DFT results

HSE gives the complex formed by carbon incorporated on the phosphorus sublattice and the phosphorus vacancy (C_P–V_P) in zinc blende indium phosphide (charge +1, spin 1/2, about Cs symmetry, nucleus: P with 4 In at 2.54 to 2.59 Å, 2.54 Å from the atom with the most spin, mean of 2 alike) (remark: this charge is never the stable one) a net spin on the atom (in its Voronoi cell) of 0.028 electrons, a net s spin on the atom (in its PAW sphere) of 0.001 electrons, a net p spin on the atom (in its PAW sphere) of 0.011 electrons and a net d spin on the atom (in its PAW sphere) of 0.001 electrons.
DD-PBE0 on HSE06 geometries gives the complex formed by scandium incorporated on the silicon sublattice and the carbon vacancy (Sc_Si–V_C) in 4H-silicon carbide (4H polytype, charge 0, spin 1/2, on the hexagonal site of C and the quasi-cubic site of Si, about Cs symmetry, nucleus: Sc with 4 C at 2.13 to 2.91 Å, part of the defect, 2.84 Å from the atom with the most spin) a net spin on the atom (in its Voronoi cell) of 0.158 electrons.